## Zr2Ge [P4/nmm]
LDA results
D(E) averaged from about 0.4 eV below to about 0.4 eV above EF: 0.725 states/eV per atom

## SnAu2Te3 [Cmc21, no. 36]
rVV10 results
D(E) averaged from about 0.4 eV below to about 0.4 eV above EF: 0.469 states/eV per atom

## Zn2Ru6Si3Ge [I4mm, no. 107]
vdW-DF-cx results
D(E) averaged from about 0.4 eV below to about 0.4 eV above EF: 0.596 states/eV per atom

## MnFe2In3 [Cmmm]
r²SCAN+rVV10 results
D(E) averaged from about 0.4 eV below to about 0.4 eV above EF: 0.441 states/eV per atom
maximum atom-resolved spin moment: 3.756 Bohr magnetons

## Al2In4NSb5 [Pm, no. 6]
WC results
D(E) averaged from about 0.4 eV below to about 0.4 eV above EF: 0.175 states/eV per atom

## Ga5InCa4Si2 [Imm2, no. 44]
HSE12s results
D(E) averaged from about 0.4 eV below to about 0.4 eV above EF: 0.312 states/eV per atom

## Ni2CoFe [P4/mmm, no. 123]
MVS results
D(E) averaged from about 0.4 eV below to about 0.4 eV above EF: 0.694 states/eV per atom
spin polarisation near the Fermi level: -65.54 %
maximum atom-resolved spin moment: 2.979 Bohr magnetons

## cubic perovskite SrNbO3 [Pm-3m]
WC results
D(E) averaged from about 0.4 eV below to about 0.4 eV above EF: 0.243 states/eV per atom

## rutile WO2 [P42/mnm]
AM05 results
D(E) averaged from about 0.4 eV below to about 0.4 eV above EF: 0.269 states/eV per atom

## Al3Ag4 [Immm, no. 71]
r²SCAN+D3(BJ) results
D(E) averaged from about 0.4 eV below to about 0.4 eV above EF: 0.231 states/eV per atom

## Sn2Zn4CdMg5 [I4/mmm, no. 139], biaxially strained by +2.4% in the (001) plane, cell otherwise fixed
PBEsol results
D(E) averaged from about 0.4 eV below to about 0.4 eV above EF: 0.358 states/eV per atom
energy difference ΔE with respect to the unstrained lattice: 7.458 meV/atom
mean in-plane stress (negative in compression): 2.434 GPa

## ZrSc2Pt3Pd3In3 [Imm2], +2% biaxial strain in the (100) plane, other dimensions held
r²SCAN results
D(E) averaged from about 0.4 eV below to about 0.4 eV above EF: 0.502 states/eV per atom
energy difference ΔE with respect to the unstrained lattice: 13.89 meV/atom
mean in-plane stress (negative in compression): 5.958 GPa

## Cu3Co [C2/m, no. 12]
r²SCAN results
D(E) averaged from about 0.4 eV below to about 0.4 eV above EF: 0.448 states/eV per atom
spin polarisation near the Fermi level: -38.81 %
maximum atom-resolved spin moment: 1.947 Bohr magnetons

## MnAu2GeSe4 [I-42m, no. 121]
SCAN results
D(E) averaged from about 0.4 eV below to about 0.4 eV above EF: 0.142 states/eV per atom
spin polarisation near the Fermi level: 26.32 %
maximum atom-resolved spin moment: 4.369 Bohr magnetons

## PtSn2Mo2S10 [P-3m1, no. 164]
LAK results
D(E) averaged from about 0.4 eV below to about 0.4 eV above EF: 0.243 states/eV per atom
spin polarisation near the Fermi level: -14.76 %
maximum atom-resolved spin moment: 0.157 Bohr magnetons

## ordered Ba2Sb0.5As0.5 [Cmcm, no. 63]
r²SCAN results
D(E) averaged from about 0.4 eV below to about 0.4 eV above EF: 0.555 states/eV per atom
max. Γ phonon freq. (computed cell): 121.0 cm⁻¹
mixing enthalpy with respect to I4/mmm Ba2As and I4/mmm Ba2Sb: 13.52 meV/atom

## V6GeSn5 [P3m1, no. 156]
MS-B86bl results
remark: doubtful: the run may have ended in a false, metastable or unconverged electronic or spin state
D(E) averaged from about 0.4 eV below to about 0.4 eV above EF: 0.806 states/eV per atom
spin polarisation near the Fermi level: 8.54 %
maximum atom-resolved spin moment: 2.001 Bohr magnetons

## Ir2CoScB2 [Cccm, no. 66]
PBEsol+SOC results
D(E) averaged from about 0.4 eV below to about 0.4 eV above EF: 0.471 states/eV per atom

## Bi2Sn3As6 [R3m]
r²SCAN results
D(E) averaged from about 0.4 eV below to about 0.4 eV above EF: 0.253 states/eV per atom

## Nb4Si3GeS4 [I-42m, no. 121], same cell size and shape as Nb4Si3GeSe4
MVS results
D(E) averaged from about 0.4 eV below to about 0.4 eV above EF: 0.376 states/eV per atom

## Hf2NbTa3C6 [P3m1, no. 156], same cell size and shape as Ta3NbTi2C6
LDA results
D(E) averaged from about 0.4 eV below to about 0.4 eV above EF: 0.276 states/eV per atom

## Pt6MoNb [P-6m2, no. 187]
GAM results
D(E) averaged from about 0.4 eV below to about 0.4 eV above EF: 0.737 states/eV per atom

## AuSrSi3 [Fmm2, no. 42]
vdW-DF results
D(E) averaged from about 0.4 eV below to about 0.4 eV above EF: 0.289 states/eV per atom

## PtSnTe4 [Imma, no. 74]
r²SCAN results
D(E) averaged from about 0.4 eV below to about 0.4 eV above EF: 0.348 states/eV per atom

## Cu2CaSi2N [Fmmm, no. 69]
HSE06 results
D(E) averaged from about 0.4 eV below to about 0.4 eV above EF: 0.229 states/eV per atom

## Ti2TaAlC2 [P3m1]
HSE06 results
D(E) averaged from about 0.4 eV below to about 0.4 eV above EF: 0.257 states/eV per atom

## RuMoTi2N2 [Imm2, no. 44]
LDA results
D(E) averaged from about 0.4 eV below to about 0.4 eV above EF: 0.633 states/eV per atom

## GaSrSi [P-6m2, no. 187]
PBEsol results
D(E) averaged from about 0.4 eV below to about 0.4 eV above EF: 0.363 states/eV per atom

## ordered NbAs0.125P0.875 [Cmm2, no. 35], P = 12 GPa
LDA results
D(E) averaged from about 0.4 eV below to about 0.4 eV above EF: 0.251 states/eV per atom

## ordered Ta0.5Nb0.5Mo4 [Cmmm, no. 65]
r²SCAN results
D(E) averaged from about 0.4 eV below to about 0.4 eV above EF: 0.481 states/eV per atom
max. Γ phonon freq. (computed cell): 270.3 cm⁻¹
mixing enthalpy with respect to I4/mmm TaMo4 and I4/mmm NbMo4: 0.326 meV/atom

## TiNb5W2Al4 [I4mm], +3.6% shear strain between [110] and [001]
r²SCAN results
D(E) averaged from about 0.4 eV below to about 0.4 eV above EF: 0.674 states/eV per atom
energy difference ΔE with respect to the unstrained lattice: 4.626 meV/atom
τ_shear: 2.517 GPa

## Sn4S2Se5Te [P3m1, no. 156]
HISS+SOC results
D(E) averaged from about 0.4 eV below to about 0.4 eV above EF: 0.112 states/eV per atom